At the HSE06 level, K2 S5 Sn2 (C2/c) shows a theoretical band gap of 2.35 eV. Measurements on K2 S5 Sn2 (C2/c) find a band gap of 2.36 eV (monoclinic).
According to r2SCAN+rVV10, I2 Lu1 O2 Y1 (P4mm) has a magnetic moment of 0.00 μB per atom.
According to r2SCAN+rVV10, 1T-ZrSe$_2$ (P$\bar{3}$m1) has a density of 5.38 g/cm³, an energy above competing phases of -127 meV/atom and a cohesive energy of 5.36 eV/atom. In the lab, it shows a density of 5.48 g/cm³ (hexagonal) and a cohesive energy of 5.09 eV per atom (heats of formation).
According to r2SCAN, Au2 K1 Rb3 Sb2 (Pm) has a magnetic moment of 0.00 μB per atom.
According to r2SCAN, Fe8As (R-3) has a theoretical band gap of 0.00 eV.
At the r2SCAN level, Sn7 Ti10 (P$\bar{3}$1m) shows a formation energy of -0.39 eV per atom.
According to r2SCAN, B1 Mn1 W1 (Pnma) has a largest atomic moment of 1.92 μB, a magnetisation of 0.70 T, a size of the spin polarisation at Fermi level of 12 % and a lead of parallel spins over the best other order of 64 meV per magnetic atom.
According to HSE06, O6 Sc1 Sr2 Ta1 (P2$_1$/c) has a formation energy of -3.32 eV per atom.
At the r2SCAN level, Ge1 Li4 S4 (I$\bar{4}$2m) shows a magnetic moment of 0.00 μB per atom.
At the r2SCAN level, Mo1 P8 (C2/m) shows a volume of 18.1 Å³ per atom.
At the PBE level, Ag3 Na1 Te2 (P2$_1$) shows a volume of 24.8 Å³ per atom.
At the r2SCAN level, RbCuZnS2 (Cm) (no spin) shows a formation energy of -0.85 eV per atom.